First-principles data

- Sr2SnIrO6 (strontium tin iridium oxide) (space group C2/m, no. 12): PBEsol+SOC density of states within about 0.2 eV of the Fermi level 0.435 states/eV per atom, largest spin moment on one atom 0.118 μB, largest orbital moment on one atom, in size 0.141 μB
- Ni-Pd-Pt-Pb compound Ni3PdPt4Pb4 (space group I4mm, no. 107), (100) biaxial strain, ε = +1.5%: DFT-r2SCAN strain normal to the (100) plane -2.384 %
- PdZnO2 (palladium zinc oxide) (space group R-3m, no. 166), shear strain of +5.4% between the [1-100] and [0001] directions: PBEsol+DMFT largest lasting moment of a d shell in the paramagnet 0.081 μB, largest instantaneous moment of a d shell 0.944 μB, mass enhancement of the quasiparticles 1.075
- TaW3Se8 (tantalum tungsten selenide) (space group Pmm2, no. 25), +1.6% (010) biaxial strain, out-of-plane dimension fixed: GFN1-xTB (tight binding) density of states within about 0.4 eV of the Fermi level 0.443 states/eV per atom